1. atomic H adsorbed on Al-terminated Al3Ti(110) precovered with 15.0 F per nm², 1.4 nm² cell: rev-vdW-DF2 (remark: the surface itself rearranges; the layer has a lower arrangement that the search missed; may include a further rebuilding of the surface) shortest bond from adsorbate H to surface Ti 1.79 Å, shortest bond from adsorbate H to surface Al 1.80 Å
2. B2H6 on rutile TiO2(110) with a chlorinated surface of 2.6 terminal and 2.6 bridging Cl per nm², molecularly adsorbed at 0.87 per nm²: r²SCAN+rVV10 (remark: at best metastable, as a reacted form is lower in r2SCAN+rVV10) shortest bond from adsorbate H to surface Ti 2.19 Å, largest change in B-H bond length on adsorption 0.010 Å